Calculated properties

The neutral point defect C_N in Sc₈CN₃S₃ (space group R3̄m, no. 166) (60-atom cell, chemical potentials of the pure elements) was studied in PBEsol, where its defect formation energy equals 2.5 eV.
Within SevenNet-l3i5 (machine-learned potential), SnEuF₇ (space group P2₁, no. 4) is found to have a heat of formation of -3.0 eV/atom.
the MoW₂Nb₂ (0 1 0) surface (space group Fmm2, no. 42) (4.5-Å-thick slab) was studied in HISS (remark: doubtful: it includes the strain energy of another functional's geometry), where its surface formation energy equals 3.2 J/m².
Sn₂Ag₂Ba (space group I4/mmm, no. 139) was studied in r2SCAN, where its heat of formation equals -0.4 eV/atom.
Within HSE06, Se substituting for S (site 4 of 8) in Ta2NbWS8 (space group P3m1) (1 in 32) (remark: doubtful: the cells may differ in a second way, such as a distortion that only some of them made, so their differences needn't come from the stated change) is found to have a DOS within ~0.4 eV of E_F of 0.376 states/eV per atom.
KCrO₂ (potassium chromite) (space group P6₃/mmc, no. 194) was studied in PBEsol+SOC (remark: not the ground state), where its largest on-site spin moment equals 2.830 μB and its magnitude of the largest atomic orbital magnetic moment equals 0.035 μB.
CuPt₃Co₂ (space group P4/mmm, no. 123) was studied in r2SCAN, where its magnetic moment equals 0.9 μB per atom.
Sn2Zr3Se8 (space group C2/m) was studied in PET-OMAD-S (machine-learned potential), where its minimum optical phonon frequency ω_min at the Γ point (imaginary modes negative) equals 42.05 cm-1.
N substituting for O (site 1 of 4) in MgSn2ZnO4 (space group Pm) (1 in 16) was studied in r2SCAN+rVV10, where its net magnetic moment of the simulation cell (spin only) equals 1 μB and its largest on-site spin moment equals 0.284 μB.
The (100) surface of Rh2Pt (space group I4/mmm) (8.1 Å film) was studied in MACE-MPA-0 (machine-learned potential), where its surface formation energy equals 2.3 J/m².
The point defect Co_Si (site 1 of 3) in Ta₅Si₃ (pentatantalum trisilicide) (space group Fmmm, no. 69) (sublattice concentration 1/12) was studied in MS-PBEl (remark: doubtful: it includes the strain energy of another functional's geometry), where its substitution energy equals 1.4 eV.
In₄Rh₃ (space group R3̄m, no. 166) was studied in r2SCAN, where its a equals 4.506 Å, its unit-cell parameter c equals 21.86 Å, its ρ equals 9.954 g cm⁻³, its average nearest-neighbor distance ⟨d_NN⟩ equals 2.723 Å and its separation of the closest pair of atoms equals 2.703 Å.